Task: estimate the r2SCAN shifted to the HSE06 gap with spin–orbit coupling result for monoclinic Cs2Cd2Po2S (C2/m).
Answer: refractive index at 589 nm (at 49° from c) 2.76, refractive index at 589 nm (at 17° from a) 2.80 and refractive index at 589 nm (along b) 3.24

Q: What does r2SCAN shifted to the HSE06 gap give for rhombohedral CuAlF6 (R-3)?
A: The refractive index at 589 nm (across c) is 1.70 and the refractive index at 589 nm (along c) is 1.72.

Q: What does r2SCAN+rVV10 shifted to the HSE06 gap give for tetragonal RbMnPS4 (I4/mcm)?
A: The refractive index at 589 nm (across c) is 1.90 and the refractive index at 589 nm (along c) is 2.13.

Q: What does r2SCAN+U shifted to the HSE06 gap give for tetragonal Tl2V5O13 (I4mm)?
A: The refractive index at 589 nm (across c) is 2.25 and the refractive index at 589 nm (along c) is 2.26.

Q: What does r2SCAN+rVV10 shifted to the HSE06 gap give for monoclinic HoPaSe4 (C2/m)?
A: The refractive index at 589 nm (nearly perpendicular to the bc plane) is 2.54, the refractive index at 589 nm (along b) is 3.06 and the refractive index at 589 nm (at 6° from c) is 3.09.

Q: What does r2SCAN+rVV10 shifted to the HSE06 gap give for monoclinic CuGa5Te8 (C2)?
A: The refractive index at 589 nm (at 24° from c) is 3.89, the refractive index at 589 nm (along b) is 3.96 and the refractive index at 589 nm (at 24° from a) is 4.06.

Q: What does r2SCAN shifted to the HSE06 gap give for tetragonal Cs3PdF5 (P4/mbm)?
A: The refractive index at 589 nm (across c) is 1.57 and the refractive index at 589 nm (along c) is 1.58.

Task: estimate the r2SCAN shifted to the HSE06 gap result for hexagonal KAg5S3 (P-62c).
Answer: refractive index at 589 nm (across c) 2.94 and refractive index at 589 nm (along c) 3.02

Q: What does r2SCAN shifted to the HSE06 gap give for triclinic LiBaMg2AlSi3O10F2 (P1)?
A: The refractive index at 589 nm (at 25° from a) is 1.60, the refractive index at 589 nm (at 55° from b) is 1.60 and the refractive index at 589 nm (nearly perpendicular to the ab plane) is 1.61.

Q: What does r2SCAN shifted to the HSE06 gap give for rhombohedral Ba3LaRhO6 (R-3c)?
A: The refractive index at 589 nm (across c) is 2.14 and the refractive index at 589 nm (along c) is 2.24.

Task: estimate the r2SCAN+rVV10 shifted to the HSE06 gap result for tetragonal RbInCl2F2 (P4/mmm).
Answer: refractive index at 589 nm (across c) 1.57 and refractive index at 589 nm (along c) 1.68

Q: What does r2SCAN shifted to the HSE06 gap give for RbK3(TeO3)2 (P-3)?
A: The refractive index at 589 nm (across c) is 1.77 and the refractive index at 589 nm (along c) is 1.67.

Q: What does r2SCAN+U shifted to the HSE06 gap give for Na3Ca2WO6 (C2/m)?
A: The refractive index at 589 nm (along b) is 1.89, the refractive index at 589 nm (nearly perpendicular to the ab plane) is 1.94 and the refractive index at 589 nm (at 9° from a) is 2.05.

Task: estimate the r2SCAN shifted to the HSE06 gap result for Li2HfTiIr2Ge2 (P-4m2).
Answer: refractive index at 589 nm (across c) 4.63 and refractive index at 589 nm (along c) 4.58

Task: estimate the r2SCAN shifted to the HSE06 gap result for monoclinic ZnSiAsP (Cc).
Answer: refractive index at 589 nm (at 17° from a) 3.46, refractive index at 589 nm (along b) 3.47 and refractive index at 589 nm (at 19° from c) 3.51

Task: estimate the r2SCAN+rVV10 shifted to the HSE06 gap result for trigonal ZrRuI6 (P31m).
Answer: refractive index at 589 nm (across c) 2.54 and refractive index at 589 nm (along c) 2.91

Task: estimate the r2SCAN shifted to the HSE06 gap with spin–orbit coupling result for orthorhombic ordered Bi2Se1.5S1.5 (Pmc2_1).
Answer: refractive index at 589 nm (along a) 5.34, refractive index at 589 nm (along b) 5.18 and refractive index at 589 nm (along c) 4.71

Q: What does r2SCAN shifted to the HSE06 gap give for monoclinic TlC3ON3 (C2/c)?
A: The refractive index at 589 nm (at 61° from c) is 1.94, the refractive index at 589 nm (along b) is 2.00 and the refractive index at 589 nm (at 21° from a) is 2.11.

Task: estimate the r2SCAN shifted to the HSE06 gap result for CaBi2GaO6 (R3).
Answer: refractive index at 589 nm (across c) 2.56 and refractive index at 589 nm (along c) 2.23

Q: What does r2SCAN+rVV10 shifted to the HSE06 gap give for C8H4Br6 (C2/c)?
A: The refractive index at 589 nm (at 37° from a) is 1.91, the refractive index at 589 nm (along b) is 2.00 and the refractive index at 589 nm (at 50° from c) is 2.02.

Q: What does r2SCAN+U shifted to the HSE06 gap give for orthorhombic FeCm3O6 (Cmc2_1)?
A: The refractive index at 589 nm (along a) is 2.18, the refractive index at 589 nm (along b) is 2.16 and the refractive index at 589 nm (along c) is 2.24.

Q: What does r2SCAN+rVV10 shifted to the HSE06 gap give for InS (P-6m2)?
A: The refractive index at 589 nm (across c) is 2.71 and the refractive index at 589 nm (along c) is 2.94.

Task: estimate the r2SCAN+U shifted to the HSE06 gap result for NaLaNiWO6 (P21/m).
Answer: refractive index at 589 nm (nearly perpendicular to the ab plane) 2.16, refractive index at 589 nm (along b) 2.21 and refractive index at 589 nm (at 8° from a) 2.23

Task: estimate the r2SCAN shifted to the HSE06 gap result for monoclinic BaSr2(BO3)2 (C2/m).
Answer: refractive index at 589 nm (at 8° from c) 1.70, refractive index at 589 nm (along b) 1.74 and refractive index at 589 nm (nearly perpendicular to the bc plane) 1.76